| Formula | Space group | System | Functional | Result |
|---|---|---|---|---|
| orthorhombic Ca2PtO4 | Pbam | nitrogen dopant on an oxygen site (next to 2 Pt), site fraction 1/16 | r2SCAN0 | calculated largest spacing between adjacent energy levels near the Fermi level 3.554 eV; calculated ε(lowest unoccupied) − ε(highest occupied) 3.554 eV; net magnetic moment of the simulation cell (spin only) 1 μ_B; maximum local spin moment 0.690 μ_B |
| rhombohedral Y8Si3PTe4 | R-3m | hafnium dopant on an yttrium site (next to 3 Si and 3 Te), site fraction 1/16 | MACE-MPA-0 (machine-learned potential) | ΔE_sub 1.28 eV |